When amorphous Si76La24 oxide is calculated with r2SCAN+rVV10 (remark: a learned potential made the glass; this method failed its lab check; its conductivities tend to be low), the Allen-Feldman thermal conductivity (100 K) is 0.369 W/(m K), the Allen-Feldman thermal conductivity (150 K) is 0.490 W/(m K), the Allen-Feldman thermal conductivity (200 K) is 0.575 W/(m K), the Allen-Feldman thermal conductivity (250 K) is 0.637 W/(m K), the Allen-Feldman thermal conductivity (400 K) is 0.752 W/(m K) and the Allen-Feldman thermal conductivity (500 K) is 0.795 W/(m K). When As5Se68Te27 glass is calculated with r2SCAN+rVV10 (remark: a learned potential made the glass; this method failed its lab check; its conductivities tend to be low), the Allen-Feldman thermal conductivity (600 K) is 0.136 W/(m K). When amorphous Nb35Ta24Ti16Te25 oxide is calculated with r2SCAN+rVV10 (remark: a learned potential made the glass; this method failed its lab check; its conductivities tend to be low), the Allen-Feldman thermal conductivity (100 K) is 0.338 W/(m K), the Allen-Feldman thermal conductivity (150 K) is 0.461 W/(m K), the Allen-Feldman thermal conductivity (200 K) is 0.550 W/(m K), the Allen-Feldman thermal conductivity (250 K) is 0.615 W/(m K), the Allen-Feldman thermal conductivity (400 K) is 0.725 W/(m K) and the Allen-Feldman thermal conductivity (500 K) is 0.761 W/(m K). We ran r2SCAN+rVV10 on amorphous Ge32Se63S5 (remark: a learned potential made the glass; this method failed its lab check; its conductivities tend to be low) and found that its Allen-Feldman thermal conductivity (100 K) is 0.132 W/(m K), its Allen-Feldman thermal conductivity (150 K) is 0.143 W/(m K), its Allen-Feldman thermal conductivity (200 K) is 0.148 W/(m K), its Allen-Feldman thermal conductivity (250 K) is 0.150 W/(m K), its Allen-Feldman thermal conductivity (400 K) is 0.154 W/(m K) and its Allen-Feldman thermal conductivity (500 K) is 0.155 W/(m K). When amorphous Al62Y25Sr13 oxide is calculated with r2SCAN+rVV10 (remark: a learned potential made the glass; this method failed its lab check; its conductivities tend to be low), the Allen-Feldman thermal conductivity (600 K) is 1.11 W/(m K). We ran r2SCAN+rVV10 on As24Te76 glass (remark: a learned potential made the glass; this method failed its lab check; its conductivities tend to be low) and found that its Allen-Feldman thermal conductivity (100 K) is 0.125 W/(m K), its Allen-Feldman thermal conductivity (150 K) is 0.129 W/(m K), its Allen-Feldman thermal conductivity (200 K) is 0.131 W/(m K), its Allen-Feldman thermal conductivity (250 K) is 0.132 W/(m K), its Allen-Feldman thermal conductivity (400 K) is 0.132 W/(m K) and its Allen-Feldman thermal conductivity (500 K) is 0.133 W/(m K). When In0.73Sn0.27O1.64 glass is calculated with r2SCAN+rVV10 (remark: a learned potential made the glass; this method failed its lab check; its conductivities tend to be low), the Allen-Feldman thermal conductivity (600 K) is 0.894 W/(m K). We ran r2SCAN+rVV10 on Ge31Se52Te17 glass (remark: a learned potential made the glass; this method failed its lab check; its conductivities tend to be low) and found that its Allen-Feldman thermal conductivity (100 K) is 0.125 W/(m K), its Allen-Feldman thermal conductivity (150 K) is 0.133 W/(m K), its Allen-Feldman thermal conductivity (200 K) is 0.136 W/(m K), its Allen-Feldman thermal conductivity (250 K) is 0.138 W/(m K), its Allen-Feldman thermal conductivity (400 K) is 0.140 W/(m K) and its Allen-Feldman thermal conductivity (500 K) is 0.141 W/(m K).